We ran r2SCAN+SOC on a Pd substitutional on Au in Zr2AuAl2 (space group C2/m, #12) (25% Pd doping) and found that its density of states within about 0.4 eV of the Fermi level is 0.600 states/eV per atom.
We ran r2SCAN meta-GGA on the (110) surface of La2ZnIn (space group P4/mmm) (5.3 Å film) (remark: doubtful: the cells may differ in a second way, such as a distortion that only some of them made, so their differences needn't come from the stated change) and found that its surface energy is 0.8 J/m².
We ran vdW-DF3-opt2 on Hf2FePtSb2 (space group I-42d) and found that its volume is 20 Å³ per atom.
When a neutral C interstitial in Sc8Te (space group P-62m) (27-atom cell) is calculated with r2SCAN+SOC, the density of states within about 0.4 eV of the Fermi level is 0.986 states/eV per atom.
We ran DFT (PBEsol) on HfTa2WSi2 (space group Fmm2, #42) and found that its density of states within about 0.4 eV of the Fermi level is 0.607 states/eV per atom.
We ran r2SCAN meta-GGA on the (110) surface of AgCu4Zn5 (space group P4/mmm, #123) (film thickness 6.0 Å) and found that its mean distance to the nearest neighbour is 2.506 Å, its distance between the film's outermost nuclei is 4.382 Å and its shortest distance between two atoms is 2.434 Å.
When a neutral missing La atom in La2Pd2Bi (space group P4/mbm, #127) (supercell of 30 atoms) is calculated with HISS, the density of states within about 0.4 eV of the Fermi level is 0.463 states/eV per atom.
We ran HSE06 hybrid DFT on the (11-20) surface of CsLaTe2 (space group R3m, #160) (film thickness 4.7 Å) and found that its surface energy is 0.3 J/m².
We ran HSE06 hybrid DFT on Ca2NCl (space group P63/mmc, #194) and found that its formation energy is -1.6 eV per atom.
When a Hf substitutional on Nb (next to 12 Co, 1 Nb and 3 Pt) in Nb3Co8Pt (space group P3m1, #156) (1 out of 9) is calculated with r2SCAN meta-GGA (remark: not the ground state), the density of states within about 0.4 eV of the Fermi level is 1.072 states/eV per atom, the spin polarisation near the Fermi level is -30.44 %, the net spin moment of the cell is 40.42 μB and the largest spin moment on one atom is 1.815 μB.
We ran PET-MAD-S 1.6 (machine-learned potential) on Mg4AgGa5 (space group P4/mmm) (remark: without LO-TO splitting) and found that its highest zone-center phonon frequency is 227 cm⁻¹.
We ran HSE06 hybrid DFT on Sr2PtH6 (space group Cmce, #64) and found that its computed smallest direct gap is 2.212 eV.